Simulation summary

With r2SCAN, we obtain for the lithium ruthenium nitride LiRu8N (space group P3m1) a reflectance at 58.4 nm by TDDFT of 27.0 %, a reflectance at 30.4 nm by TDDFT of 0.94 %, a depth of absorption at 58.4 nm by TDDFT of 4.2 nm and a depth of absorption at 30.4 nm by TDDFT of 19.8 nm.